Computed values

crystal	space group	theory	result
Hf3VS8	C2/m, monoclinic	r2SCAN+rVV10	Hf 5d contribution to N(EF) in states per eV per Hf atom 0.011; V 3d contribution to N(EF) in states per eV per V atom 0.40; S 3p contribution to N(EF) in states per eV per S atom 0.051
Sr2Ga	C2/m	r2SCAN meta-GGA	Sr 4d contribution to N(EF) in states per eV per Sr atom 0.40; Ga 4s contribution to N(EF) in states per eV per Ga atom 0.023; Ga 4p contribution to N(EF) in states per eV per Ga atom 0.55